DFT results

Compound, Symmetry, System, Functional, Remark, Energy of substitution [eV]
RuRh2Al3, P4/mmm, "Pb substituting for Al (8-fold site), 1 in 12", r²SCAN, -, 3.62
ThNiAl, P31m, "Pb_Al defect, 1-in-9 replacement", r²SCAN, -, 0.68
Ir2Ga9, Pc, "Ge_Ga defect (site 4 of 9), 1-in-36 replacement", r²SCAN, -, 0.38
Ti2Nb4Co7, R3m, "Hf_Ti defect (15-fold site), 1-in-8 replacement", r²SCAN+rVV10, doubtful: it includes the strain energy of another functional's geometry, 0.05
L12 AuCu3, -, "Lu_Au defect, 1-in-8 replacement", GGA-PBEsol, doubtful, -0.04
YSc6InN8, C2/m, "Si_N defect (next to 4 Sc and 2 Y), 1-in-16 replacement", SevenNet-0+D3(BJ) (machine-learned potential), -, 6.38
rock-salt ScN, -, "Cd_Sc defect, 1-in-27 replacement", HSE, -, 7.23
ilmenite-type ZnGeO3, R-3, "Si substituting for Zn, 1 in 8", TM, doubtful: it includes the strain energy of another functional's geometry, 2.11